- zinc oxide (#186), substitutional Hg on the Zn site at a pure-edge threading dislocation (b = a), Burgers vector 1/3⟨11-20⟩, line along [0001], glide plane (1-100), core structure: 8 ring, one defect per 10.4 Å of line: DFT-r2SCAN nearest-neighbor distance of Hg in bulk, q = 0 2.23 angstrom, Löwdin atomic charge on Hg in the bulk (q = 0) 1.27 e, relaxation volume in the bulk, charge state 0 9.3 Å³